* BaAlBO3F2 [P-62c], -1.5% uniaxial deformation along [0001]: r2SCAN meta-GGA conduction-band effective mass 0.46 m_0
* ScNbO4 [P-4m2]: DFT (PBE) (remark: doubtful) conduction-band effective mass 0.64 m_0
* fluorite-type SnO2 [Fm-3m], lattice fixed to that of ZrO2: DFT (PBEsol) conduction-band effective mass 0.12 m_0; vs experiment: unstrained SnO2 (P42/mnm): electron mass = 0.3 m_e (density-of-states)
* ordered CuGa0.5Al0.5O2 [P-3m1]: DFT-LDA conduction-band effective mass 0.52 m_0
* CdMnTe2 [Cm], uniaxial [100] strain of +3%, laterally clamped: DFT (PBE) conduction-band effective mass 0.13 m_0
* Ba2ZrSnO6 [P4/mmm]: r2SCAN meta-GGA conduction-band effective mass 0.33 m_0
* ordered Sn0.75Si0.25O2 [P2/m], lattice fixed to that of Sn3GeO8: DFT (PBE) conduction-band effective mass 0.18 m_0
* LiLa2FeO6 [R-3], (0001) biaxial strain, ε = -1.2%: r2SCAN meta-GGA conduction-band effective mass 1.43 m_0
* Li8SnO6 [R-3], (10-10) plane strained biaxially by +2%, remaining dimensions unchanged: DFT (PBEsol) conduction-band effective mass 0.57 m_0
* calcite CaCO3 [R-3c]: DFT (PBE) conduction-band effective mass 1.82 m_0
* RbAgO [P4/nmm]: PBEsol+D3(BJ) conduction-band effective mass 0.64 m_0
* elpasolite Cs2NaYCl6, lattice fixed to that of Cs2NaLaCl6: r2SCAN meta-GGA conduction-band effective mass 1.74 m_0
* CsRbPbCl6 [F-43m]: rSCAN conduction-band effective mass 0.45 m_0
* ordered Hf0.25Zr0.25Ti0.5O2 [Cm]: DFT (PBEsol) (remark: doubtful) conduction-band effective mass 2.25 m_0
* ordered SrHf0.5Ti0.5O3 [P4/m]: DFT (PBE) conduction-band effective mass 0.71 m_0
* GaAl2B3N6 [P3m1], shear strain of +4.5% between the [11-20] and [1-100] directions: mBJ conduction-band effective mass 0.68 m_0
* 3R-MoS2 [R3m], -0.5% biaxial strain in the (0001) plane: PBE+D3(BJ) conduction-band effective mass 0.59 m_0; vs experiment: MoS2 (P63/mmc): electron mass = 0.85 m_e (approximate, electron-doped surface layer, density of order 1e13 cm-2, ARPES)
* InGaS3 [C2/m], (001) biaxial strain, ε = +1%: r2SCAN meta-GGA conduction-band effective mass 0.15 m_0
* PbZrO3 [Amm2], (001) biaxial strain, ε = -1.6%: DFT (PBEsol) conduction-band effective mass 0.34 m_0
* ordered Hf0.75Zr0.25O2 [Pmm2]: DFT (PBE) conduction-band effective mass 0.91 m_0
* Mg2Cd2Te3Se [C2]: DFT (PBEsol) conduction-band effective mass 0.13 m_0
* PbS2O5 [P21/c], +2% biaxial strain in the (001) plane: TPSS (remark: doubtful) conduction-band effective mass 1.54 m_0
* MgB2ZrO6 [R-3]: DFT (PBEsol) conduction-band effective mass 2.32 m_0
* Cs2LiVO4 [Cmc2_1], (001) plane strained biaxially by +2%, remaining dimensions unchanged: PBE+U (remark: doubtful) conduction-band effective mass 4.09 m_0
* GeSi2O6 [C2], (001) biaxial strain, ε = +1%: DFT (PBE) conduction-band effective mass 0.54 m_0
* ordered BaZr0.5Ti0.5O3 [P4/mmm], uniaxial [001] strain of +2%, laterally clamped: DFT (PBEsol) conduction-band effective mass 0.61 m_0
* Cu2ScGaO4 [P-3m1]: DFT (PBE) conduction-band effective mass 0.47 m_0
* rutile HfO2: AM05 conduction-band effective mass 0.71 m_0
* ordered Zr0.25Ti0.75O2 [C222]: GFN1-xTB (tight binding) (remark: doubtful) conduction-band effective mass 1.25 m_0
* rock salt AgCl, (111) biaxial strain, ε = +1.6%: DFT (PBE) conduction-band effective mass 0.27 m_0; vs experiment: unstrained AgCl (Fm-3m): electron mass = 0.43 m_e (polaron)
* BIn2N3 [P3m1]: DFT (PBEsol) conduction-band effective mass 0.07 m_0
* CuI, 2D sheet: DFT (PBEsol) conduction-band effective mass 0.34 m_0